First-principles data

LaMnPO (space group P4/nmm), double counting: following, kelvin: 600
functional: PBEsol+DMFT at 600 K
magnetic ions' share of the states at the poorer edge of that gap: 28 %

ScNiNa2O4 (space group P-1, no. 2), double counting: following, kelvin: 600
functional: PBEsol+DMFT at 600 K
magnetic ions' share of the states at the poorer edge of that gap: 43 %

MnBaS2 (space group Cmcm, no. 63)
functional: PBEsol+DMFT at 600 K
magnetic ions' share of the states at the poorer edge of that gap: 0.0 %

RuNiSr2O6 (space group I4/m, no. 87), double counting: following, kelvin: 600
functional: PBEsol+DMFT at 600 K
magnetic ions' share of the states at the poorer edge of that gap: 0.0 %

ZrMnBr6 (space group P-31c, no. 163)
functional: PBEsol+DMFT at 600 K
magnetic ions' share of the states at the poorer edge of that gap: 0.0 %

FeLa3O6 (space group Cmc2_1, no. 36)
functional: PBEsol+DMFT at 600 K
magnetic ions' share of the states at the poorer edge of that gap: 22 %

RuSc2CoO6 (space group R3, no. 146), double counting: following, kelvin: 600
functional: PBEsol+DMFT at 600 K
magnetic ions' share of the states at the poorer edge of that gap: 72 %

Ti3Mn3O8 (space group P2_1/c, no. 14), double counting: following, kelvin: 600
functional: PBEsol+DMFT at 600 K
magnetic ions' share of the states at the poorer edge of that gap: 71 %

MnIn2GaO6 (space group P-6m2), double counting: following, kelvin: 600
functional: PBEsol+DMFT at 600 K
magnetic ions' share of the states at the poorer edge of that gap: 68 %

MnTl4Br6 (space group Im-3m, no. 229)
functional: PBEsol+DMFT at 600 K
magnetic ions' share of the states at the poorer edge of that gap: 0.0 %

RuCrCl6 (space group R-3, no. 148), double counting: following, kelvin: 600
functional: PBEsol+DMFT at 600 K
magnetic ions' share of the states at the poorer edge of that gap: 0.0 %

NbMnI6 (space group P312, no. 149), double counting: following, kelvin: 600
functional: PBEsol+DMFT at 600 K
magnetic ions' share of the states at the poorer edge of that gap: 0.0 %

Ba2CrO4 (space group Pnma), double counting: following, kelvin: 600
functional: PBEsol+DMFT at 600 K
magnetic ions' share of the states at the poorer edge of that gap: 68 %

CrLi2O3 (space group P6_122, no. 178), double counting: following, kelvin: 600
functional: PBEsol+DMFT at 600 K
magnetic ions' share of the states at the poorer edge of that gap: 68 %

Mn5Sr5O13 (space group P4/m, no. 83), double counting: following, kelvin: 600
functional: PBEsol+DMFT at 600 K
magnetic ions' share of the states at the poorer edge of that gap: 52 %

SrAg2MnV2O8 (space group C2/c)
functional: PBEsol+DMFT at 600 K
magnetic ions' share of the states at the poorer edge of that gap: 0.0 %

KMnCl3 (space group Pm-3m)
functional: PBEsol+DMFT at 600 K
magnetic ions' share of the states at the poorer edge of that gap: 32 %

CrRb2O3 (space group Pbcn, no. 60)
functional: PBEsol+DMFT at 600 K
magnetic ions' share of the states at the poorer edge of that gap: 66 %

stannite-type copper cobalt germanium sulfide
functional: PBEsol+DMFT at 600 K
magnetic ions' share of the states at the poorer edge of that gap: 31 %

infinite-layer FeSrO2, double counting: following, kelvin: 600
functional: PBEsol+DMFT at 600 K
magnetic ions' share of the states at the poorer edge of that gap: 0.0 %

FeNiCs2O4 (space group I-4, no. 82), double counting: following, kelvin: 600
functional: PBEsol+DMFT at 600 K
magnetic ions' share of the states at the poorer edge of that gap: 37 %

KVCl3 (space group P63/mmc), double counting: following, kelvin: 600
functional: PBEsol+DMFT at 600 K
magnetic ions' share of the states at the poorer edge of that gap: 87 %

hexagonal strontium cobaltate, double counting: following, kelvin: 600
functional: PBEsol+DMFT at 600 K
magnetic ions' share of the states at the poorer edge of that gap: 0.0 %

V2Y2O3Se2 (space group I4/mmm, no. 139), double counting: following, kelvin: 600
functional: PBEsol+DMFT at 600 K
magnetic ions' share of the states at the poorer edge of that gap: 77 %

Fe3CaO5 (space group Cmcm, no. 63)
functional: PBEsol+DMFT at 600 K
magnetic ions' share of the states at the poorer edge of that gap: 39 %

RuCoBa2O6 (space group I4/mmm, no. 139), double counting: following, kelvin: 600
functional: PBEsol+DMFT at 600 K
magnetic ions' share of the states at the poorer edge of that gap: 38 %

CrNbVO6 (space group Pna21)
functional: PBEsol+DMFT at 600 K
magnetic ions' share of the states at the poorer edge of that gap: 72 %

FeTa2O6 (space group P42/mnm)
functional: PBEsol+DMFT at 600 K
magnetic ions' share of the states at the poorer edge of that gap: 4 %

MnCa2SbO6 (space group P-1, no. 2), double counting: following, kelvin: 600
functional: PBEsol+DMFT at 600 K
magnetic ions' share of the states at the poorer edge of that gap: 59 %

CoK2Te2 (space group Ibam, no. 72), double counting: following, kelvin: 600
functional: PBEsol+DMFT at 600 K
magnetic ions' share of the states at the poorer edge of that gap: 58 %

MnNaP (space group P4/nmm, no. 129), double counting: following, kelvin: 600
functional: PBEsol+DMFT at 600 K
magnetic ions' share of the states at the poorer edge of that gap: 32 %

spinel Sc2MnSe4, double counting: following, kelvin: 600
functional: PBEsol+DMFT at 600 K
magnetic ions' share of the states at the poorer edge of that gap: 0.0 %